Simulation summary

Crystal, Space group, Functional, Remark, E_form [eV atom⁻¹]
InVO₄ (indium vanadate), No. 216, r2SCAN meta-GGA, -, -2.10
W₂HfN, No. 65, r2SCAN meta-GGA, -, -0.34
InNiY₂, No. 123, rMS-RPBEl, -, -0.46
H₂AlBr₅, No. 1, r2SCAN+rVV10, doubtful: it includes the strain energy of another functional's geometry, -0.93